DFT results

(101) surface of α-cristobalite SiO2 with 4.9 Q³ silanols/nm², loss peak (mostly the Si-O stretch of O bonded to Hf and Si) in the infrared difference spectrum (after less before, reacting groups only, field normal to the surface, 20 cm-1 line width) of the step O-HfCl3* + H2 → O-HfHCl2* + HCl (earlier: HfCl4 binds at O-H and loses Cl as HCl), 1.6 nm² cell by r2SCAN+rVV10 (remark: not checked against measurements; the product may have lower forms) → IR intensity loss per cell (equivalent single line of the same peak height) 44 km/mol
orthorhombic HfO2 (space group No. 29), (Zr(Hf)–Y(Hf)) defect complex, charge +1, spin 1, about C1 symmetry, nucleus: Zr with 7 O at 2.03 to 2.26 Å, part of the defect, 4.37 Å from the atom with the most spin by r2SCAN on HSE06 geometries (remark: the isotropic part is numerically unsure by about 3 MHz; the electron may be partly the host's own; the isotropic part lacks core polarization; in a test radical the isotropic part was over 25% off the all-electron value) → ⁹¹Zr isotropic hyperfine coupling constant -0.04 MHz